With HSE06, we obtain for hydrogen interstitial (H_i) in a-In-Hf-Zn-O with In:Hf:Zn = 3:1:2 (E$_F$ at the CBM, referenced to ½H$_2$) (remark: a learned potential made the glass; not checked against measurements) a standard deviation of the defect formation energy across sites (q = +1) of 0.27 eV and a std. dev. of ΔE$_f$ among defect sites (charge state -1, only hydride sites kept at -1) of 0.34 eV.

With DD-PBE0, we obtain for an O vacancy holding one H in amorphous In2O3 (in cells of 150 atoms) (Fermi level at the conduction band minimum, against ½O2 and ½H2) (remark: a learned potential made the glass; not checked against measurements; some of its traps are shallow in r2SCAN, and may ionise in a larger cell) a standard deviation of the defect formation energy across sites (q = -1) of 0.89 eV.

With DD-PBE0, we obtain for a substitutional H on an O site in amorphous indium silicon oxide (In/Si = 5/1) (n-type limit (E$_F$ at the CBM), references ½O$_2$ and ½H$_2$) (remark: a learned potential made the glass; not checked against measurements; some of its traps are shallow in r2SCAN, and may ionise in a larger cell; at some sites another trap is over 1 eV lower) a standard deviation of the defect formation energy across sites (q = -1) of 0.72 eV.

Calculations on oxygen interstitial defect in a-In-Zn-O, In/Zn = 1/3 (E$_F$ at the CBM, referenced to ½O$_2$) with HISS (remark: a learned potential made the glass; not checked against measurements, and a related check on crystals missed) yield a standard deviation of the defect formation energy across sites (q = -2) of 0.25 eV.

Calculations on an O vacancy filled by one H in amorphous In-Sn-Zn oxide, In:Sn:Zn atomic ratio 4:1:1 (n-type limit (E$_F$ at the CBM), references ½O$_2$ and ½H$_2$) with DD-PBE0 (remark: a learned potential made the glass; not checked against measurements; some of its traps are shallow in r2SCAN, and may ionise in a larger cell; at some sites another trap is over 1 eV lower) yield a standard deviation of the defect formation energy across sites (q = -1) of 0.70 eV.

Calculations on F on O's site in amorphous Ga-Zn oxide (Ga:Zn = 5:1) (Fermi level at the conduction band minimum, against ½F2 and ½O2) with HISS (remark: a learned potential made the glass; not checked against measurements) yield a standard deviation of the defect formation energy across sites (q = +1) of 0.41 eV and a standard deviation of the defect formation energy across sites (q = -1) of 0.42 eV.

With HSE06, we obtain for an O vacancy holding one H in amorphous InGaZnO4 (cooled at 270 K/ps) (Fermi level at the conduction band minimum, against ½O2 and ½H2) (remark: a learned potential made the glass; not checked against measurements; some of its traps are shallow in r2SCAN, and may ionise in a larger cell; at some sites another trap is over 1 eV lower) a standard deviation of the defect formation energy across sites (q = -1) of 0.56 eV.

Calculations on O-vacancy defect in an a-In-Si-O film composition of In:Si = 14:1 (atomic) (E$_F$ at the CBM, referenced to ½O$_2$) with HSE06 (relaxed in HSE06) (remark: a learned potential made the glass; not checked against measurements) yield a standard deviation of the defect formation energy across sites (q = +2) of 0.72 eV.